According to r2SCAN+D3(BJ), the (010) surface of Cs2K2OsO4 in C2/m (9.6 Å film) has a magnetic moment of 0.22 μB/atom. At the HSE level, a beta-PbO2(100) slab in P4_2/mnm, No. 136 (7.5 Å thick film) shows a calculated VBM–CBM gap of 1.31 eV. Experimentally, bulk PbO2 (β, P42/mnm) has an optical gap of 1.7 eV. According to GGA-PBEsol, an ordered GeS0.5Se0.25Te0.25(11-20) slab in R3m, No. 160 (7.8 Å thick film) has an E_vac − E_CBM of 4.09 eV. According to r2SCAN+D3(BJ), Ag_Cd (site 2 of 2) in ordered CdIn0.5Al1.5O4 in Cm, No. 8 (substituted fraction x = 1/4) has a total magnetization of the cell of 1 Bohr magnetons and a maximum atom-resolved spin moment of 0.316 Bohr magnetons. At the LDA level, Ca3Pd2Ag in P4/mmm, No. 123 shows a N(E) within ~0.4 eV of E_F of 0.404 states/eV per atom. According to r²SCAN, neutral Pd_Ni in MgScPdNi in F-43m, No. 216 (32-atom host supercell) has an avg. 1NN radial relaxation around the defect (+ outward, − inward) of 0.036 Å and a displacement d_max of the most displaced host atom of 0.044 Å. At the GGA-PBEsol level, an YbZnSn(10-10) slab in P6_3mc, No. 186 (11.9 Å thick film) (remark: doubtful) shows a N(E) within ~0.2 eV of E_F of 2.937 states/eV per atom. According to LDA, a neutral Ga vacancy (site 2 of 3) in Ga3BN2As2 in Cm (32-atom cell, from the pure elements) (remark: doubtful: it includes the strain energy of another functional's geometry) has an energy of formation of 2.58 eV. At the vdW-DF2 level, TbPd2Sn in Fm-3m shows a N(E) within ~0.2 eV of E_F of 1.267 states/eV per atom, an average Fermi velocity of 2.141 10⁵ m/s, a spin polarization near E_F of -58.45 % and a maximum atom-resolved spin moment of 5.681 Bohr magnetons. According to r²SCAN, Pd_Rh in BaRhSbO6 in P312, No. 149 (substituted fraction x = 1/6) has a substitution energy E_sub of 1.30 eV. At the HSE level, Au4Ag7 in P-6m2, No. 187 shows a N(E) within ~0.4 eV of E_F of 0.235 states/eV per atom. According to PET-MAD-S 1.6 (machine-learned potential), neutral F_i in In2NAs in P1, No. 1 (24-site supercell, all Δμ = 0 relative to the elemental phases) has an energy of formation of -2.66 eV. According to LDA, Cu substituting for Al in AlB2 in P6/mmm (1 in 18) (remark: doubtful: it includes the strain energy of another functional's geometry) has a substitution energy E_sub of 0.76 eV. According to GGA-PBEsol, Al_Pt (site 2 of 4) in Pt9Zn2Sn in P4/mmm, No. 123 (substituted fraction x = 1/18) has a N(E) within ~0.4 eV of E_F of 0.556 states/eV per atom. According to GGA-PBEsol, wurtz-stannite Ag2ZnSiS4 (remark: without LO-TO splitting) has a highest-frequency Γ mode without LO–TO splitting of 519 cm^-1. At the r²SCAN level, Ge_C in Ta4ZnC2P in P-6m2, No. 187 (substituted fraction x = 1/8) shows a substitution energy E_sub of 4.07 eV. At the DD-RSH-CAM level, Ca6HfO8 in Fm-3m, No. 225 shows a calculated VBM–CBM gap of 7.66 eV. According to r²SCAN, SrMgPdAg in R3m, No. 160 has a lattice parameter along the a axis of 4.618 Å and a lattice parameter c of 15.99 Å. At the HISS level, the (010) surface of Rb2Cd2OSe2 in C2/m (4.3 Å film) shows a calculated VBM–CBM gap of 2.55 eV. At the HSE level, the (10-10) surface of TiNbGe in P-62m (5.9 Å film) shows an E_vac − E_F of 3.97 eV. At the r²SCAN level, Mg3Ag3Sn in P6_3/m, No. 176 shows a lattice parameter along the a axis of 8.104 Å and a lattice parameter c of 4.794 Å. At the LDA level, 6R-TaS2 in R3m shows a N(E) within ~0.4 eV of E_F of 0.527 states/eV per atom. According to TASK, a CdAs2(001) slab in P4_12_12, No. 92 (15.4 Å thick film) has an E_vac − E_CBM of 2.74 eV. According to GGA-PBEsol, a (110) film of MoCr (about 10 Å thick, with Fe for the outermost Cr) (remark: doubtful) has a magnetic moment of 0.11 μB/atom. At the vdW-DF-cx level, an ordered Mg0.2Cd0.8Se(010) slab in Cm, No. 8 (8.6 Å thick film) shows an ionization potential (IP) of 5.87 eV. At the r2SCAN+rVV10 level, In7NiSe8 in Cm, No. 8 (dopant pair: middle) shows a minimum Ni–Ni separation of 4.012 Å. At the LDA level, neutral Vac_V in V3Ag2SbS6 in P-62m, No. 189 (36-site supercell, all Δμ = 0 relative to the elemental phases) (remark: doubtful: it includes the strain energy of another functional's geometry) shows an energy of formation of 5.24 eV. At the r2SCAN+SOC level, Hg substituting for Zn in Cd3ZnS4 in R3m (1 in 4) shows a substitution energy E_sub of 1.23 eV. At the N12 level, neutral V_O in CuAl2O4 spinel (28-atom host supercell) shows a N(E) within ~0.4 eV of E_F of 0.472 states/eV per atom, a spin polarization near E_F of -54.29 %, a total magnetization of the cell of 1.999 Bohr magnetons and a maximum atom-resolved spin moment of 0.435 Bohr magnetons. According to BEEF-vdW, the (110) surface of LaTa2Fe3 in P4/mmm (10.7 Å film) (remark: doubtful) has an E_vac − E_F of 3.69 eV. At the GGA-PBEsol level, Mg_Cu in CaCu2O3 in Pmmn, No. 59 (substituted fraction x = 1/16) shows a N(E) within ~0.4 eV of E_F of 0.292 states/eV per atom. At the HSE level, B substituting for C in V3Al2C in P4132 (1 in 4) shows a substitution energy E_sub of 0.42 eV.